Calculated properties

1. Al2NP (11-20) in No. 156, film thickness 5.2 Å: GGA-PBEsol (remark: doubtful: it includes the strain energy of another functional's geometry) E_surf 0.81 J/m2
2. VSnS4 in C2/m: PBE+D3(BJ) magnetic moment per atom 0.12 μB per atom
3. Nb, (001) thin film, ~12 Å thick, outermost Nb replaced by Ti: r2SCAN+rVV10 vacuum work function 3.41 eV
4. Mo2C (001) in No. 60, film thickness 10.4 Å: GGA-PBE E_surf 3.20 J/m2
5. CuAu-ordered InGaSb2 in P-4m2, neutral Ga-on-In antisite, 32-atom cell, from the pure elements: PET-OMAD-S (machine-learned potential) formation energy -0.10 eV
6. WMo5 in C2/m: r²SCAN smallest interatomic separation 2.731 Å
7. TiHf (100) in No. 5, film thickness 10.5 Å: GGA-PBEsol calculated band-gap energy 0.00 eV
8. tetragonal SiS2 (110), film thickness 9.5 Å: PBE0@PBE calculated band-gap energy 4.16 eV
9. HfNi4As2 in P42/mnm, (001) surface, 9.4 Å film: PET-OMat-S (machine-learned potential) E_surf 1.52 J/m2
10. RuNiGeSi in P21, (100) surface, 14.0 Å film: GGA-PBE E_surf 1.48 J/m2
11. willemite-II Si3N4, substitutional Al impurity at the Si site, 1 out of 12: PBE+D3(BJ) total spin magnetic moment of the cell 1 μB, maximum atom-resolved spin moment 0.102 μB
12. Si2GeO6 in No. 5: RPBE calculated widest DOS gap near the Fermi level EF 4.734 eV, calculated energy of the lowest unoccupied state relative to the highest occupied state 4.734 eV
13. Al4P3As in No. 121, neutral P-on-As antisite, in-plane strain: -0.5% biaxial, plane: (001), cell size: 40 atoms, μi = μi(pure element): GGA-PBEsol formation energy -0.30 eV
14. TiHf2C3 (10-10) in No. 164, film thickness 11.2 Å: r²SCAN calculated band-gap energy 0.00 eV
15. SnCdS2 in No. 160, 2D sheet, 2-layer: PBEsol+D3(BJ) calculated band-gap energy 0.80 eV
16. SnWO4 (100) in No. 65, film thickness 3.4 Å: GGA-PBEsol mean density of states in a window of roughly ±0.2 eV centred on EF 0.741 states/eV per atom